Simulation summary

With rev-vdW-DF2, we obtain for an ordered monolayer of the thiol C6HF5S (R-SH → RS* + ½ H2, R = pentafluorophenyl) on adsorbate-free TiN(100) (3.2 molecules/nm², 2 per cell) (remark: not checked against measurements) a ΔE<sub>rxn</sub> per molecule (vs uncoated surface + gas, negative if favourable) of -1.64 eV, a ΔE<sub>rxn</sub> per unit area (vs uncoated surface + gas, negative if exothermic) of -5.2 eV/nm² and a surface work function prior to functionalisation of 3.18 eV. Calculations on an ordered monolayer of the carboxylic acid C9H18O2 (R-COOH → RCOO* + ½ H2, R = octyl) on bare CoSi2(111), ending in a Si-Co-Si trilayer (4.1 molecules/nm², 2 per cell) with BEEF-vdW on rev-vdW-DF2 geometries (remark: not checked against measurements) yield a ΔE<sub>rxn</sub> per molecule (vs uncoated surface + gas, negative if favourable) of -1.63 eV and a surface work function prior to functionalisation of 5.37 eV.